First-principles data

When La substituting for Ga (La_Ga) in wurtzite gallium mononitride (P6_3mc) (charge state +1, 1 unpaired electron) is calculated with r²SCAN (remark: rough, as its electronic state depends on the k-points), the off-center displacement of La is 0.18 Å.